Relaxed structures from a DFT study of an O vacancy near the interface of amorphous Al2O3 on SnO(001)

They can include metastable forms and reference structures, such as a clean host or a free molecule. Learned potentials proposed many of the starting structures, and made any amorphous part.

A reaction's end (Al50H2O122Sn48), relaxed in r2SCAN+rVV10:
222
Lattice="10.7281 0 0 0 10.7281 0 0 0 28.4067" pbc="T T T"
Sn 7.104 2.057 1.599
Sn 4.57 4.678 1.613
Sn 10.02 4.771 1.594
Sn 7.164 7.485 1.6
Sn 9.703 10.139 1.61
Sn 1.762 2.012 1.663
Sn 1.847 7.42 1.819
Sn 4.284 10.024 1.841
O 8.599 3.449 2.648
O 5.652 0.681 2.741
O 8.641 6.14 2.674
O 0.347 8.785 2.735
O 0.293 0.729 2.798
O 3.223 3.333 2.789
O 3.275 6.022 2.798
O 5.955 6.053 2.752
O 5.711 8.719 2.826
O 8.324 0.791 2.86
O 0.536 3.403 2.88
O 5.91 3.367 2.884
O 0.61 6.093 2.911
O 8.398 8.828 2.868
O 2.959 0.662 2.965
O 3.026 8.673 3.122
Sn 9.775 2.1 3.928
Sn 7.308 4.76 3.861
Sn 9.821 7.447 3.936
Sn 4.462 2.036 3.978
Sn 1.921 4.671 3.997
Sn 4.549 7.301 4.025
Sn 1.591 10.097 4.047
Sn 7.051 10.146 3.971
Sn 7.136 2.072 6.404
Sn 10.019 4.666 6.417
Sn 7.178 7.436 6.408
Sn 9.71 10.001 6.423
Sn 1.818 1.912 6.471
Sn 4.662 4.598 6.473
Sn 1.814 7.255 6.48
Sn 4.34 10.017 6.456
O 0.342 0.567 7.542
O 8.374 0.641 7.547
O 5.644 0.719 7.51
O 8.73 3.326 7.483
O 8.606 6.024 7.472
O 0.338 8.608 7.531
O 3.329 3.208 7.607
O 3.254 5.904 7.603
O 5.913 6.161 7.586
O 5.714 8.777 7.557
O 0.639 3.259 7.651
O 0.571 5.939 7.717
O 3.03 8.601 7.686
O 8.405 8.692 7.702
O 2.986 0.54 7.767
Sn 7.245 4.693 8.593
Sn 9.846 1.943 8.695
Sn 4.494 7.335 8.75
Sn 9.821 7.297 8.747
Sn 7.046 10.077 8.724
Sn 4.351 1.804 8.847
H 6.889 2.338 8.758
Sn 1.95 4.592 8.778
Sn 1.613 9.905 8.774
H 7.294 1.994 9.313
Sn 1.796 1.755 11.342
Sn 9.901 4.379 11.286
Sn 1.911 7.186 11.281
Sn 4.702 4.43 11.418
Sn 7.107 7.163 11.367
Sn 9.636 9.929 11.372
Sn 4.369 9.877 11.537
Sn 7.057 1.731 11.704
O 0.327 8.518 12.331
O 0.281 0.5 12.407
O 3.275 3.085 12.405
O 0.618 5.833 12.416
O 3.307 5.813 12.384
O 8.65 5.803 12.38
O 0.571 3.138 12.507
O 8.604 3.123 12.565
O 6 5.805 12.625
O 8.4 8.439 12.64
O 5.726 8.489 12.564
O 2.941 0.457 12.664
O 3.025 8.489 12.663
O 5.626 0.409 12.831
O 8.341 0.385 12.81
O 5.892 3.136 12.91
Sn 9.901 7.128 13.363
Sn 1.962 4.454 13.534
Sn 1.596 9.842 13.703
Sn 9.908 1.83 13.76
Sn 7.323 4.521 13.805
Sn 4.466 7.111 13.76
Sn 4.333 1.83 13.892
Sn 7.037 9.732 13.867
O 10.5 4.569 15.615
Al 10.421 6.536 15.883
O 1.528 6.268 16.056
O 3.097 8.82 16.397
Al 1.387 4.542 16.531
O 0.118 8.206 16.659
O 8.956 6.071 16.909
Al 1.899 7.731 16.945
O 2.615 3.506 17.045
Al 9.54 4.394 17.09
O 8.899 0.06 17.292
O 0.576 1.636 17.297
O 8.641 2.978 17.558
O 5.822 4.05 17.646
Al 9.88 9.304 17.626
Al 3.878 9.804 17.569
Al 2.201 2.02 17.809
O 3.404 0.721 17.882
Al 9.709 1.535 17.866
O 0.29 4.715 18.047
O 8.319 8.551 17.954
O 5.658 9.417 17.964
Al 7.341 10.224 18.164
Al 6.971 2.985 18.358
Al 8.365 6.858 18.372
O 4.368 6.699 18.47
O 1.732 7.114 18.641
O 6.71 1.243 18.679
O 6.761 6.646 18.901
Al 5.743 5.151 19.001
Al 5.537 7.914 18.961
O 3.056 9.328 19.084
O 10.713 9.445 19.199
Al 0.499 5.924 19.359
O 9.589 1.258 19.587
O 9.458 6.196 19.581
O 2.203 1.951 19.671
Al 3.236 6.169 19.677
Al 3.016 0.286 19.811
O 7.09 4.088 19.786
Al 1.584 8.586 19.92
O 7.682 10.129 19.952
O 1.893 5.023 20.181
O 4.572 5.157 20.417
Al 9.537 10.093 20.439
Al 6.429 0.791 20.451
O 4.565 0.591 20.64
O 5.679 8.407 20.69
Al 2.095 3.318 20.799
O 0.542 7.289 20.768
O 2.992 7.369 21.018
Al 9.982 2.044 21.063
O 1.89 10.009 21.075
O 8.938 8.484 21.297
O 6.244 2.309 21.407
Al 9.411 6.696 21.356
Al 7.223 9.015 21.522
O 0.573 3.07 21.593
Al 7.245 3.899 21.559
O 10.056 0.418 21.82
O 3.562 3.178 21.791
O 8.846 3.165 21.819
O 7.858 5.817 21.884
Al 4.453 7.933 21.899
Al 4.623 1.802 21.955
Al 1.479 6.44 22.069
O 6.855 10.692 22.092
Al 4.338 4.853 22.212
O 10.574 5.601 22.345
O 4.979 6.503 22.722
Al 2.089 9.496 22.736
Al 10.103 3.918 22.924
O 2.622 5.296 22.886
O 6.012 4.333 22.999
O 3.85 9.226 22.952
Al 6.723 6.351 23.135
O 6.901 8.246 23.085
O 1.483 7.86 23.219
Al 10.495 0.587 23.533
O 4.384 1.085 23.546
Al 7.383 0.615 23.606
O 1.358 10.629 23.834
O 10.482 2.306 23.923
O 7.285 2.273 24.114
O 8.945 10.682 24.117
O 9.107 4.41 24.339
Al 4.662 9.983 24.347
O 3.991 3.679 24.636
Al 2.648 4.829 24.619
Al 5.858 3.358 24.665
O 7.142 6.63 24.84
O 6.41 10.403 24.813
Al 1.437 7.451 24.927
Al 6.928 8.443 24.892
Al 3.728 1.836 25.085
O 1.063 4.304 25.187
O 5.13 8.407 25.24
Al 8.382 2.987 25.419
O 2.88 6.442 25.398
O 10.661 6.726 25.457
Al 0.48 2.547 25.57
O 3.596 10.617 25.625
O 2.089 1.842 25.692
Al 10.08 5.031 25.698
Al 1.677 0.006 25.805
O 1.417 8.917 25.802
O 5.288 2.04 25.878
O 6.975 4.026 25.894
Al 9.089 10.6 25.907
O 10.685 0.594 25.967
O 8.463 8.863 26.019
Al 7.057 5.71 26.342
Al 4.313 7.21 26.284
Al 6.314 0.746 26.415
O 8.018 1.19 26.41
O 9.846 3.326 26.447
Al 9.583 7.554 26.669
O 8.762 5.976 26.86
O 5.538 6.225 26.984
O 3.419 8.245 27.417
Al 3.878 10 27.387
Al 1.595 8.685 27.591
O 5.526 10.503 27.577
O 2.119 10.408 27.679
O 10.671 8.154 27.883

A reaction's end (Al50H2O122Sn48), relaxed in r2SCAN+rVV10:
222
Lattice="10.7281 0 0 0 10.7281 0 0 0 28.4067" pbc="T T T"
Sn 7.066 2.018 1.61
Sn 4.54 4.628 1.605
Sn 9.979 4.754 1.599
Sn 7.158 7.455 1.605
Sn 9.68 10.128 1.624
Sn 1.712 1.984 1.67
Sn 1.832 7.396 1.808
Sn 4.27 9.982 1.842
O 8.55 3.428 2.641
O 5.935 6.004 2.726
O 8.621 6.12 2.706
O 0.342 8.772 2.723
O 5.62 0.633 2.764
O 0.255 0.715 2.834
O 3.175 3.294 2.789
O 3.254 5.981 2.783
O 5.705 8.671 2.824
O 2.924 0.621 2.949
O 8.288 0.771 2.883
O 5.861 3.318 2.893
O 0.487 3.395 2.884
O 0.591 6.08 2.905
O 8.392 8.811 2.878
O 3.023 8.634 3.12
Sn 9.727 2.089 3.95
Sn 7.269 4.722 3.864
Sn 9.813 7.434 3.943
Sn 4.417 1.988 3.98
Sn 1.886 4.649 3.983
Sn 4.537 7.258 4.006
Sn 1.571 10.066 4.05
Sn 7.032 10.113 3.994
Sn 1.759 1.871 6.449
Sn 4.597 4.573 6.375
Sn 9.977 4.635 6.426
Sn 1.796 7.261 6.436
Sn 7.204 7.363 6.42
Sn 7.08 2.017 6.49
Sn 4.348 9.944 6.456
Sn 9.692 9.999 6.484
O 3.223 3.156 7.491
O 8.661 3.297 7.534
O 3.23 5.891 7.463
O 5.951 6.02 7.524
O 8.614 5.986 7.541
O 0.349 8.609 7.539
O 0.321 0.558 7.61
O 5.664 0.596 7.562
O 0.557 3.248 7.629
O 5.731 8.669 7.552
O 2.989 0.506 7.712
O 8.345 0.642 7.693
O 0.568 5.936 7.677
O 3.042 8.565 7.676
O 8.415 8.667 7.725
H 4.842 4.307 8.722
Sn 1.924 4.564 8.706
Sn 7.271 4.613 8.654
Sn 4.503 7.246 8.694
Sn 4.373 1.818 8.774
Sn 9.822 1.928 8.758
Sn 9.851 7.279 8.764
Sn 1.65 9.889 8.775
Sn 7.033 9.999 8.781
H 4.452 4.745 9.214
Sn 10.007 4.398 11.289
Sn 1.985 7.096 11.333
Sn 9.733 9.898 11.279
Sn 1.906 1.726 11.36
Sn 7.125 7.08 11.403
Sn 7.153 1.786 11.514
Sn 4.397 9.779 11.468
Sn 4.804 4.341 11.631
O 0.375 8.489 12.3
O 0.365 0.469 12.352
O 8.708 5.792 12.391
O 0.655 3.116 12.497
O 8.694 3.124 12.485
O 3.36 5.732 12.518
O 0.668 5.803 12.485
O 3.03 0.355 12.643
O 5.72 0.384 12.584
O 8.41 0.41 12.616
O 3.361 2.987 12.583
O 5.748 8.44 12.562
O 8.44 8.443 12.564
O 3.062 8.409 12.693
O 6.08 5.759 12.787
O 6.043 3.026 12.981
Sn 9.933 7.143 13.359
Sn 1.999 4.385 13.625
Sn 9.945 1.78 13.676
Sn 1.646 9.794 13.685
Sn 7.105 9.779 13.73
Sn 4.518 7.105 13.845
Sn 4.492 1.656 13.887
Sn 7.462 4.441 13.853
O 10.501 4.594 15.618
Al 10.424 6.554 15.888
O 1.532 6.287 16.058
O 3.096 8.842 16.4
Al 1.391 4.558 16.537
O 0.119 8.224 16.663
O 8.953 6.093 16.908
Al 1.901 7.75 16.949
O 2.622 3.54 17.086
Al 9.536 4.415 17.088
O 8.901 0.08 17.295
O 0.577 1.67 17.296
O 8.642 2.998 17.561
O 5.829 4.074 17.64
Al 9.88 9.323 17.627
Al 3.877 9.828 17.57
Al 2.199 2.044 17.824
O 3.398 0.742 17.891
Al 9.71 1.557 17.868
O 0.285 4.737 18.048
O 8.318 8.572 17.954
O 5.658 9.438 17.962
Al 7.341 10.246 18.165
Al 6.971 3.005 18.357
Al 8.362 6.879 18.372
O 4.366 6.717 18.469
O 1.732 7.13 18.643
O 6.709 1.263 18.681
O 6.759 6.668 18.901
Al 5.742 5.171 18.998
Al 5.533 7.934 18.96
O 3.058 9.344 19.086
O 10.713 9.463 19.2
Al 0.495 5.942 19.36
O 9.593 1.277 19.588
O 9.454 6.216 19.582
O 2.196 1.965 19.683
Al 3.233 6.185 19.675
Al 3.014 0.302 19.815
O 7.086 4.107 19.787
Al 1.583 8.602 19.921
O 7.681 10.149 19.954
O 1.888 5.042 20.187
O 4.57 5.174 20.414
Al 9.537 10.112 20.439
Al 6.428 0.81 20.453
O 4.564 0.609 20.642
O 5.677 8.427 20.69
Al 2.093 3.336 20.806
O 0.539 7.308 20.769
O 2.99 7.385 21.017
Al 9.982 2.062 21.066
O 1.889 10.025 21.076
O 8.936 8.502 21.298
O 6.242 2.327 21.41
Al 9.409 6.715 21.357
Al 7.221 9.034 21.522
O 0.571 3.088 21.601
Al 7.243 3.917 21.559
O 10.054 0.436 21.821
O 3.562 3.196 21.793
O 8.844 3.183 21.819
O 7.856 5.835 21.885
Al 4.451 7.951 21.897
Al 4.622 1.82 21.957
Al 1.478 6.456 22.066
O 6.852 10.709 22.093
Al 4.337 4.87 22.21
O 10.571 5.619 22.346
O 4.978 6.521 22.72
Al 2.087 9.512 22.737
Al 10.1 3.937 22.925
O 2.621 5.312 22.886
O 6.009 4.35 23
O 3.848 9.242 22.952
Al 6.721 6.368 23.135
O 6.9 8.263 23.086
O 1.482 7.876 23.218
Al 10.492 0.603 23.535
O 4.383 1.101 23.547
Al 7.38 0.631 23.608
O 1.355 10.646 23.835
O 10.475 2.321 23.926
O 7.283 2.29 24.115
O 8.942 10.697 24.118
O 9.103 4.427 24.34
Al 4.66 9.999 24.347
O 3.989 3.694 24.638
Al 2.645 4.843 24.617
Al 5.856 3.374 24.666
O 7.137 6.646 24.841
O 6.407 10.418 24.815
Al 1.435 7.466 24.925
Al 6.925 8.459 24.893
Al 3.725 1.851 25.087
O 1.06 4.319 25.186
O 5.127 8.423 25.242
Al 8.38 3.003 25.419
O 2.878 6.456 25.396
O 10.66 6.742 25.459
Al 0.477 2.562 25.571
O 3.592 10.632 25.624
O 2.087 1.857 25.693
Al 10.077 5.047 25.698
Al 1.675 0.022 25.804
O 1.413 8.932 25.799
O 5.286 2.055 25.88
O 6.972 4.041 25.896
Al 9.087 10.615 25.908
O 10.683 0.61 25.969
O 8.46 8.878 26.02
Al 7.054 5.726 26.343
Al 4.31 7.222 26.283
Al 6.311 0.761 26.419
O 8.015 1.204 26.412
O 9.843 3.342 26.448
Al 9.58 7.57 26.67
O 8.759 5.992 26.86
O 5.534 6.239 26.986
O 3.412 8.255 27.413
Al 3.875 10.009 27.384
Al 1.591 8.699 27.587
O 5.52 10.517 27.578
O 2.118 10.42 27.679
O 10.667 8.173 27.883

A reaction's end (Al50H2O122Sn48), relaxed in r2SCAN+rVV10:
222
Lattice="10.7281 0 0 0 10.7281 0 0 0 28.4067" pbc="T T T"
Sn 10.117 4.816 1.441
Sn 7.156 7.578 1.413
Sn 7.122 1.974 1.473
Sn 4.484 4.638 1.457
Sn 9.761 10.21 1.627
Sn 1.786 2.022 1.705
Sn 1.838 7.491 1.837
Sn 4.272 10.014 1.852
O 8.641 3.464 2.37
O 5.934 6.033 2.428
O 8.667 6.207 2.402
O 5.683 0.63 2.717
O 5.908 3.326 2.665
O 3.254 6.017 2.698
O 3.23 3.337 2.825
O 5.723 8.681 2.778
O 0.358 8.855 2.798
O 8.403 8.87 2.769
O 0.32 0.799 2.882
O 8.335 0.831 2.86
O 0.552 3.484 2.851
O 0.599 6.158 2.896
O 2.993 0.661 3.003
O 3.044 8.664 3.177
Sn 7.324 4.792 3.508
Sn 4.538 2.047 3.947
Sn 9.74 2.209 3.882
Sn 4.592 7.243 3.92
Sn 9.76 7.446 3.852
Sn 7.077 10.131 3.946
Sn 1.92 4.72 3.968
Sn 1.613 10.135 4.115
H 7.428 4.599 5.862
H 7.157 4.367 6.537
Sn 1.894 1.95 6.582
Sn 4.566 4.637 6.554
Sn 9.998 4.631 6.647
Sn 7.19 7.217 6.64
Sn 1.765 7.336 6.583
Sn 4.422 9.912 6.599
Sn 9.746 9.995 6.598
Sn 7.181 1.904 6.725
O 0.44 0.623 7.635
O 3.21 5.961 7.604
O 5.781 0.435 7.738
O 3.374 3.279 7.74
O 5.744 8.523 7.722
O 0.365 8.673 7.72
O 3.12 0.601 7.784
O 8.789 3.218 7.766
O 0.698 3.305 7.789
O 8.586 5.92 7.824
O 0.559 6 7.838
O 3.058 8.632 7.801
O 8.436 8.6 7.785
O 8.474 0.551 7.895
O 5.869 5.854 7.856
Sn 4.587 1.882 8.906
Sn 9.968 1.89 8.914
Sn 7.26 4.467 8.922
Sn 1.969 4.635 8.892
Sn 4.475 7.234 8.895
Sn 9.855 7.291 8.931
Sn 7.109 9.886 8.936
Sn 1.737 9.995 8.87
Sn 1.942 1.821 11.32
Sn 10.005 4.431 11.296
Sn 1.916 7.243 11.345
Sn 9.813 9.929 11.335
Sn 7.271 1.759 11.42
Sn 4.702 4.515 11.372
Sn 7.125 7.142 11.362
Sn 4.443 9.877 11.44
O 0.468 0.526 12.364
O 3.381 3.169 12.449
O 8.65 5.785 12.408
O 3.297 5.878 12.422
O 5.827 0.446 12.546
O 8.722 3.107 12.476
O 0.676 3.177 12.491
O 0.612 5.868 12.47
O 5.765 8.501 12.527
O 0.373 8.56 12.465
O 8.505 0.404 12.644
O 3.136 0.519 12.623
O 6.038 3.128 12.583
O 5.983 5.808 12.637
O 8.432 8.431 12.568
O 3.076 8.557 12.665
Sn 9.887 7.147 13.397
Sn 2.021 4.482 13.576
Sn 4.579 1.841 13.734
Sn 10.004 1.83 13.689
Sn 7.363 4.453 13.707
Sn 7.13 9.815 13.721
Sn 1.735 9.937 13.722
Sn 4.511 7.166 13.766
O 10.469 4.547 15.629
Al 10.386 6.511 15.906
O 1.491 6.244 16.084
O 3.067 8.786 16.421
Al 1.353 4.516 16.549
O 0.086 8.188 16.675
O 8.919 6.041 16.927
Al 1.864 7.706 16.97
O 2.574 3.469 17.055
Al 9.505 4.364 17.102
O 8.859 0.032 17.311
O 0.536 1.6 17.32
O 8.603 2.951 17.573
Al 9.844 9.279 17.644
Al 3.842 9.775 17.59
O 5.78 4.021 17.671
Al 2.161 1.987 17.826
O 3.367 0.691 17.901
Al 9.668 1.507 17.885
O 8.285 8.522 17.971
O 5.623 9.388 17.982
O 0.254 4.685 18.065
Al 7.304 10.197 18.182
Al 6.933 2.958 18.374
Al 8.329 6.83 18.39
O 4.33 6.673 18.492
O 6.673 1.215 18.698
O 1.693 7.088 18.665
O 6.726 6.618 18.92
Al 5.708 5.122 19.023
Al 5.501 7.885 18.979
O 3.019 9.3 19.105
O 10.676 9.418 19.219
Al 0.463 5.894 19.378
O 9.545 1.233 19.607
O 9.423 6.17 19.6
O 2.165 1.922 19.69
Al 3.2 6.142 19.7
Al 2.979 0.257 19.83
O 7.058 4.06 19.805
Al 1.545 8.559 19.941
O 7.645 10.099 19.97
O 1.858 4.994 20.199
O 4.538 5.131 20.439
Al 6.393 0.764 20.469
Al 9.499 10.067 20.457
O 4.529 0.564 20.659
O 5.643 8.379 20.709
Al 2.059 3.288 20.817
O 0.505 7.262 20.792
O 2.955 7.339 21.041
Al 9.944 2.019 21.08
O 1.853 9.98 21.097
O 8.902 8.457 21.317
O 6.208 2.281 21.426
Al 9.377 6.67 21.375
Al 7.187 8.988 21.539
O 0.536 3.043 21.612
Al 7.209 3.871 21.577
O 10.022 0.393 21.836
O 8.809 3.138 21.841
O 3.525 3.15 21.81
O 7.824 5.79 21.902
Al 4.418 7.904 21.918
Al 4.587 1.775 21.973
Al 1.442 6.413 22.093
O 6.82 10.664 22.109
Al 4.301 4.824 22.233
O 10.538 5.573 22.367
O 4.943 6.475 22.743
Al 2.054 9.466 22.757
Al 10.067 3.891 22.944
O 2.586 5.267 22.909
O 5.976 4.305 23.018
O 3.815 9.197 22.971
O 6.866 8.217 23.102
Al 6.687 6.323 23.151
O 1.449 7.831 23.245
Al 10.462 0.56 23.547
Al 7.35 0.587 23.623
O 4.351 1.058 23.564
O 10.447 2.278 23.944
O 1.322 10.599 23.855
O 7.25 2.246 24.131
O 8.913 10.655 24.131
O 9.073 4.382 24.362
Al 4.628 9.954 24.364
Al 2.613 4.799 24.641
Al 5.823 3.327 24.682
O 3.958 3.65 24.656
O 6.376 10.374 24.829
O 7.106 6.601 24.857
Al 6.895 8.416 24.908
Al 1.403 7.423 24.954
Al 3.693 1.805 25.104
O 1.029 4.273 25.212
O 5.098 8.377 25.258
Al 8.347 2.957 25.436
O 2.847 6.411 25.42
O 10.626 6.695 25.484
Al 0.445 2.514 25.592
O 3.562 10.587 25.64
O 2.056 1.812 25.71
Al 10.05 5 25.721
O 1.378 8.888 25.83
Al 1.642 10.705 25.826
O 5.254 2.009 25.898
O 6.938 3.996 25.914
Al 9.059 10.57 25.92
O 10.651 0.569 25.988
O 8.429 8.834 26.03
Al 4.28 7.183 26.303
Al 6.282 0.714 26.432
O 7.985 1.159 26.42
Al 7.023 5.681 26.356
O 9.809 3.295 26.47
Al 9.544 7.528 26.69
O 8.723 5.947 26.886
O 5.507 6.199 27.012
O 3.386 8.216 27.433
Al 3.841 9.97 27.401
Al 1.554 8.663 27.626
O 5.493 10.466 27.589
O 2.088 10.385 27.694
O 10.622 8.136 27.905

A reaction's end (Al50H2O122Sn48), relaxed in r2SCAN+rVV10:
222
Lattice="10.7281 0 0 0 10.7281 0 0 0 28.4067" pbc="T T T"
Sn 4.546 4.583 1.645
Sn 9.978 4.767 1.638
Sn 7.189 7.415 1.636
Sn 9.724 10.148 1.649
Sn 1.72 1.998 1.704
Sn 7.072 1.995 1.651
Sn 1.867 7.412 1.838
Sn 4.31 9.934 1.868
O 8.538 3.426 2.671
O 5.954 5.942 2.743
O 5.65 0.577 2.809
O 3.271 5.966 2.799
O 8.633 6.114 2.784
O 0.396 8.813 2.761
O 2.951 0.599 2.935
O 0.283 0.749 2.884
O 8.321 0.766 2.915
O 3.169 3.272 2.856
O 5.854 3.265 2.949
O 0.476 3.427 2.918
O 0.6 6.121 2.923
O 5.75 8.608 2.864
O 8.447 8.802 2.867
O 3.067 8.614 3.179
Sn 7.27 4.694 3.91
Sn 4.42 1.943 4.02
Sn 9.732 2.102 3.986
Sn 1.891 4.665 4.022
Sn 4.566 7.209 4.043
Sn 9.85 7.452 3.972
Sn 7.078 10.078 4.015
Sn 1.609 10.081 4.077
Sn 1.774 1.924 6.503
Sn 7.047 2.047 6.516
Sn 4.644 4.456 6.529
Sn 10.047 4.675 6.482
Sn 1.884 7.217 6.491
Sn 7.22 7.405 6.478
Sn 4.405 9.91 6.501
Sn 9.693 10.063 6.48
O 0.4 8.65 7.492
O 2.912 0.408 7.588
O 0.284 0.625 7.632
O 8.657 3.377 7.552
O 3.3 5.799 7.606
O 5.996 5.981 7.602
O 8.689 6.079 7.58
O 5.589 0.649 7.69
O 8.307 0.699 7.685
O 0.594 3.303 7.715
O 3.108 8.498 7.748
O 5.787 8.656 7.656
O 8.465 8.742 7.743
O 3.327 3.068 7.754
O 0.634 5.978 7.752
H 5.89 3.147 8.409
Sn 7.426 4.778 8.742
Sn 9.793 1.968 8.788
Sn 1.969 4.56 8.839
Sn 4.54 7.205 8.798
Sn 9.93 7.374 8.783
Sn 1.637 9.868 8.765
Sn 7.053 10.05 8.829
Sn 4.121 1.501 9.039
H 5.555 2.834 9.152
Sn 1.686 1.751 11.29
Sn 4.638 4.417 11.335
Sn 9.93 4.465 11.279
Sn 1.957 7.162 11.324
Sn 7.15 7.188 11.348
Sn 9.68 9.956 11.324
Sn 7.051 1.804 11.401
Sn 4.349 9.743 11.411
O 3.184 3.027 12.34
O 0.399 8.546 12.329
O 8.528 3.196 12.396
O 3.323 5.745 12.418
O 8.674 5.885 12.389
O 2.913 0.358 12.461
O 5.614 0.395 12.513
O 0.235 0.52 12.463
O 0.477 3.178 12.525
O 6.011 5.757 12.485
O 0.642 5.859 12.455
O 8.285 0.49 12.572
O 5.79 8.443 12.562
O 8.473 8.542 12.599
O 5.84 3.089 12.726
O 3.077 8.403 12.739
Sn 9.93 7.195 13.372
Sn 1.95 4.404 13.547
Sn 4.346 1.738 13.687
Sn 9.775 1.874 13.682
Sn 7.27 4.476 13.691
Sn 1.642 9.849 13.686
Sn 7.025 9.855 13.715
Sn 4.522 7.062 13.764
O 10.501 4.582 15.612
Al 10.429 6.54 15.886
O 1.538 6.268 16.051
O 3.116 8.808 16.399
Al 1.392 4.542 16.529
O 0.131 8.207 16.666
O 8.957 6.076 16.907
Al 1.913 7.727 16.947
O 2.619 3.511 17.053
Al 9.541 4.399 17.087
O 8.907 0.061 17.297
O 0.58 1.643 17.291
O 8.646 2.984 17.562
Al 9.89 9.306 17.63
Al 3.886 9.804 17.568
O 5.827 4.053 17.654
Al 2.205 2.021 17.808
O 3.406 0.719 17.882
Al 9.714 1.54 17.866
O 0.293 4.72 18.044
O 8.328 8.554 17.956
O 5.667 9.419 17.967
Al 7.349 10.228 18.168
Al 6.977 2.989 18.363
Al 8.371 6.861 18.374
O 4.377 6.7 18.477
O 1.741 7.112 18.644
O 6.718 1.246 18.685
O 6.77 6.65 18.909
Al 5.75 5.154 19.007
Al 5.544 7.917 18.966
O 3.064 9.327 19.085
O 10.722 9.447 19.204
Al 0.505 5.924 19.36
O 9.599 1.261 19.588
O 9.465 6.199 19.583
O 2.208 1.951 19.672
Al 3.242 6.169 19.681
Al 3.024 0.287 19.81
O 7.098 4.091 19.792
Al 1.592 8.586 19.922
O 7.69 10.131 19.958
O 1.899 5.022 20.182
O 4.579 5.159 20.423
Al 9.545 10.095 20.442
Al 6.437 0.793 20.456
O 4.572 0.593 20.642
O 5.687 8.41 20.696
Al 2.102 3.317 20.8
O 0.549 7.29 20.771
O 2.998 7.368 21.023
Al 9.989 2.047 21.065
O 1.898 10.01 21.078
O 8.946 8.485 21.302
O 6.251 2.31 21.414
Al 9.418 6.698 21.358
Al 7.231 9.017 21.527
O 0.58 3.071 21.596
Al 7.252 3.901 21.564
O 10.062 0.421 21.823
O 3.568 3.179 21.794
O 8.853 3.166 21.825
O 7.866 5.819 21.889
Al 4.46 7.933 21.903
Al 4.629 1.803 21.959
Al 1.486 6.443 22.073
O 6.862 10.693 22.098
Al 4.345 4.854 22.216
O 10.581 5.602 22.349
O 4.987 6.504 22.727
Al 2.097 9.498 22.739
Al 10.11 3.92 22.928
O 2.629 5.297 22.89
O 6.019 4.334 23.005
O 3.858 9.226 22.957
Al 6.73 6.353 23.141
O 6.911 8.247 23.092
O 1.49 7.863 23.225
Al 10.502 0.589 23.536
O 4.392 1.086 23.55
Al 7.39 0.616 23.612
O 1.364 10.63 23.84
O 10.491 2.307 23.928
O 7.294 2.275 24.121
O 8.954 10.685 24.124
O 9.114 4.412 24.344
Al 4.67 9.984 24.35
O 3.998 3.68 24.64
Al 2.654 4.83 24.622
Al 5.866 3.36 24.67
O 7.146 6.631 24.847
O 6.418 10.404 24.821
Al 1.445 7.455 24.933
Al 6.937 8.444 24.899
Al 3.735 1.837 25.088
O 1.071 4.305 25.193
O 5.139 8.409 25.25
Al 8.389 2.99 25.425
O 2.888 6.443 25.4
O 10.671 6.729 25.467
Al 0.487 2.548 25.576
O 3.602 10.616 25.627
O 2.098 1.843 25.698
Al 10.087 5.034 25.703
Al 1.685 0.009 25.811
O 1.42 8.921 25.811
O 5.295 2.041 25.882
O 6.982 4.027 25.9
Al 9.098 10.603 25.914
O 10.694 0.598 25.978
O 8.473 8.865 26.029
Al 4.321 7.207 26.288
Al 6.32 0.747 26.424
O 8.024 1.19 26.42
Al 7.065 5.711 26.35
O 9.853 3.328 26.453
Al 9.594 7.556 26.68
O 8.77 5.978 26.864
O 5.543 6.223 26.994
O 3.422 8.24 27.418
Al 3.887 9.992 27.384
Al 1.602 8.689 27.601
O 5.526 10.509 27.587
O 2.136 10.408 27.691
O 10.681 8.154 27.898
